When the (001) face of strontium magnesium hafnium nitride (Sr3MgHfN4) (space group #52) is calculated with r2SCAN+rVV10, the VBM depth below vacuum is 2.60 eV. When the (01-15) face of MgHf2N2Se2 (space group #166) is calculated with r2SCAN+rVV10, the VBM depth below vacuum is 5.37 eV. We ran r2SCAN on the (01-12) face of delafossite CuAlO2 (space group #166) and found that its VBM depth below vacuum is 4.76 eV. When the (01-11) face of Zr2ON2 (space group #164) is calculated with r2SCAN, the VBM depth below vacuum is 6.07 eV. When the (100) face of rhodium hafnium fluoride (RhHfF7) (space group #14) is calculated with r2SCAN, the VBM depth below vacuum is 8.64 eV. We ran r2SCAN on the (010) face of lanthanum tantalum vanadium oxide (La2TaVO6) (space group #14) and found that its VBM depth below vacuum is 3.84 eV. When the (211) face of silver magnesium chloride (Ag2MgCl4) (space group #227) is calculated with r2SCAN+rVV10, the VBM depth below vacuum is 6.61 eV. When the (0001) face of CdSb2O6 (space group #162) is calculated with r2SCAN, the VBM depth below vacuum is 7.30 eV. When the (112) face of Cd2TeSe (space group #115) is calculated with r2SCAN+rVV10, the VBM depth below vacuum is 5.70 eV. We ran r2SCAN on the (100) face of Zr3GeO7 (space group #15) and found that its VBM depth below vacuum is 6.52 eV. When the (010) face of ZnAlSbTe (space group #29) is calculated with r2SCAN+rVV10, the VBM depth below vacuum is 5.07 eV. When the (101) surface of K2C2O4·H2O (space group C2/c) is calculated with r2SCAN, the VBM depth below vacuum is 5.74 eV. When the (001) surface of Gd3NTe3 (space group Cmce) is calculated with r2SCAN+rVV10, the VBM depth below vacuum is 5.15 eV. When the (0001) face of scandium hafnium oxide (Sc15HfO24) (space group #148) is calculated with r2SCAN, the VBM depth below vacuum is 2.94 eV. When the (0001) surface of Ca3(PO4)2 (space group R-3m) is calculated with r2SCAN, the VBM depth below vacuum is 4.88 eV. We ran r2SCAN on the (010) face of Cd2SiO4 (space group #62) and found that its VBM depth below vacuum is 6.07 eV. When the (110) face of beta-Zn2V2O7 (space group #12) is calculated with r2SCAN, the VBM depth below vacuum is 7.68 eV. We ran r2SCAN on the (010) face of RbGeOF (space group #33) and found that its VBM depth below vacuum is 3.78 eV. When the (100) face of Tl2CS3 (space group #15) is calculated with r2SCAN+rVV10, the VBM depth below vacuum is 5.07 eV. We ran r2SCAN on the (100) face of Aurivillius-phase SrBi2Ta2O9 (space group #36) and found that its VBM depth below vacuum is 7.67 eV. When the (401) face of copper oxide (Cu2O) (space group #12) is calculated with r2SCAN+U+rVV10, the VBM depth below vacuum is 6.02 eV. As measured, Cu2O (Pn-3m) has an ionisation energy of 5.15 eV (photoemission threshold). When the (010) face of wurtzite-stannite Cu2CdGeS4 is calculated with r2SCAN, the VBM depth below vacuum is 5.25 eV. When the (102) face of magnesium zinc telluride (MgZn3Te4) (space group #121) is calculated with r2SCAN, the VBM depth below vacuum is 5.58 eV. We ran r2SCAN+rVV10 on the (1-10) face of Pb6Y2HfSn2Te13 (space group #2) and found that its VBM depth below vacuum is 4.56 eV.